Calculated properties

- Nb1 Se8 Ta1 Ti1 V1 (P-1): vdW-DF-C09 (remark: doubtful: it includes the strain energy of another functional's geometry) enthalpy of mixing ΔH_mix from the C2/m end members Nb2TiVSe8 and Ta2TiVSe8 -0.198 meV per atom